Calculated properties

Compound	Space group	System	Functional	Remark	Result
alpha-aluminum oxide	R-3c	pair made of a C-for-O substitution and a F-for-O substitution, charge 0, spin 1/2, about C1 symmetry, nucleus: O with 4 Al at 1.82 to 1.98 Å, 2.78 Å from the atom with the most spin	HSE06	-	¹⁷O Fermi contact term -24.5 MHz; axial component of the ¹⁷O hyperfine tensor, (A∥ − A_iso)/2 -5.18 MHz; nuclear quadrupole coupling constant of ¹⁷O 2.22 MHz; asymmetry of the EFG tensor 0.44; Voronoi spin population of the atom 0.036 electrons; s-projected spin magnetization within the atom's PAW sphere 0.003 electrons
hafnon (hafnium silicate)	-	pair made of a La-for-Hf substitution and a vacancy on the O sublattice, charge 0, spin 1/2, about Cs symmetry, nucleus: O with 1 Si at 1.64 Å and 2 Hf at 2.11 to 2.32 Å, 3.29 Å from the atom with the most spin, mean of 2 alike	PBEsol on HSE06 geometries	this charge is never the stable one	¹⁷O Fermi contact term -4.26 MHz; axial component of the ¹⁷O hyperfine tensor, (A∥ − A_iso)/2 -1.90 MHz; Voronoi spin population of the atom 0.023 electrons
HfO2 (hafnia)	Pca2_1	pair made of a Sc-for-Hf substitution and a Zr-for-Hf substitution, charge 0, spin 1/2, about C1 symmetry, nucleus: O with 1 Sc at 2.16 Å and 2 Hf at 2.24 to 2.25 Å, with the most spin	PBEsol on HSE06 geometries	the electron may be partly the host's own	¹⁷O Fermi contact term -22.3 MHz; axial component of the ¹⁷O hyperfine tensor, (A∥ − A_iso)/2 -80.3 MHz; nuclear quadrupole coupling constant of ¹⁷O -8.10 MHz; Voronoi spin population of the atom 0.543 electrons
baddeleyite (zirconium dioxide)	-	pair made of a Ge-for-Zr substitution and a Nb-for-Zr substitution, charge 0, spin 1/2, about C1 symmetry, nucleus: O with 3 Zr at 2.10 to 2.22 Å, 2.42 Å from the atom with the most spin	DD-PBE0 on HSE06 geometries	this charge is never the stable one	¹⁷O Fermi contact term -38.4 MHz; axial component of the ¹⁷O hyperfine tensor, (A∥ − A_iso)/2 -8.99 MHz; nuclear quadrupole coupling constant of ¹⁷O -0.93 MHz; Voronoi spin population of the atom 0.066 electrons
c-indium(III) oxide	-	pair made of a Ti-for-In substitution and interstitial O, charge +2, spin 1/2, on the In site with 6 O at a mean 2.19 Å, about C1 symmetry, nucleus: O with 1 Ti at 1.92 Å and 3 In at 2.23 to 2.36 Å, 2.46 Å from the atom with the most spin	DD-PBE0 on HSE06 geometries	-	¹⁷O Fermi contact term 0.07 MHz; axial component of the ¹⁷O hyperfine tensor, (A∥ − A_iso)/2 -5.55 MHz; nuclear quadrupole coupling constant of ¹⁷O 1.98 MHz; Voronoi spin population of the atom 0.031 electrons
beta-Ga2O3	C2/m	interstitial C, charge +1, spin 1/2, about C1 symmetry, nucleus: O with 1 C at 1.40 Å and 2 Ga at 1.93 to 2.10 Å, 1.4 Å from the atom with the most spin	HSE06	this charge is never the stable one	¹⁷O Fermi contact term -15.8 MHz; axial component of the ¹⁷O hyperfine tensor, (A∥ − A_iso)/2 -14.4 MHz; Voronoi spin population of the atom 0.080 electrons; s-projected spin magnetization within the atom's PAW sphere 0.002 electrons; site-projected net spin of p character (PAW sphere) 0.050 electrons
HfZrO4 (HZO)	Pc	pair made of an Al-for-Zr substitution and an Y-for-Hf substitution, polar orthorhombic phase, Hf and Zr in alternate (001) planes, charge -1, spin 1/2, about C1 symmetry, nucleus: O with 2 Zr at 2.02 to 2.26 Å and 1 Hf at 2.14 Å, 2.59 Å from the atom with the most spin	r²SCAN on HSE06 geometries	this charge is never the stable one; in a test radical the isotropic part was over 25% off the all-electron value	¹⁷O Fermi contact term -18.4 MHz; axial component of the ¹⁷O hyperfine tensor, (A∥ − A_iso)/2 -15.4 MHz
rutile germania	P4_2/mnm	pair made of a F-for-O substitution and a vacancy on the O sublattice, charge 0, spin 1/2, about C2v symmetry, nucleus: O with 3 Ge at 1.87 to 1.98 Å, 1.98 Å from the atom with the most spin, mean of 2 alike	DD-PBE0 on HSE06 geometries	-	¹⁷O Fermi contact term -16.8 MHz; axial component of the ¹⁷O hyperfine tensor, (A∥ − A_iso)/2 -1.93 MHz; nuclear quadrupole coupling constant of ¹⁷O 8.20 MHz; Voronoi spin population of the atom 0.011 electrons
hexagonal lanthana	-	Co-for-La substitution, charge +2, spin 3, about Cs symmetry, nucleus: O with 5 La at 2.67 to 2.81 Å and 4 O at 2.96 to 2.98 Å, 3.35 Å from the atom with the most spin	PBEsol on HSE06 geometries	a lower, rearranged state exists; not a gapped ground state in this method	¹⁷O Fermi contact term -3.41 MHz; axial component of the ¹⁷O hyperfine tensor, (A∥ − A_iso)/2 -14.0 MHz; nuclear quadrupole coupling constant of ¹⁷O -9.70 MHz; Voronoi spin population of the atom 0.607 electrons
cubic yttria	Ia-3	pair made of a Ge-for-Y substitution and a vacancy on the O sublattice, charge -2, spin 1/2, on the Y site with 6 O at a mean 2.28 Å, about C1 symmetry, nucleus: O with 1 Ge at 1.93 Å and 3 Y at 2.23 to 2.34 Å, 1.93 Å from the atom with the most spin	HSE06	-	¹⁷O Fermi contact term -7.52 MHz; axial component of the ¹⁷O hyperfine tensor, (A∥ − A_iso)/2 -7.94 MHz; nuclear quadrupole coupling constant of ¹⁷O -4.85 MHz; asymmetry of the EFG tensor 0.14; Voronoi spin population of the atom 0.054 electrons; s-projected spin magnetization within the atom's PAW sphere 0.001 electrons
rocksalt magnesium oxide	-	Tc-for-Mg substitution, charge +1, spin 1, about D4h symmetry, nucleus: O with 6 Mg at 2.07 to 2.12 Å, 4.69 Å from the atom with the most spin, mean of 16 alike	HSE06	-	¹⁷O Fermi contact term -0.22 MHz; axial component of the ¹⁷O hyperfine tensor, (A∥ − A_iso)/2 -0.15 MHz; nuclear quadrupole coupling constant of ¹⁷O -0.10 MHz; Voronoi spin population of the atom 0.001 electrons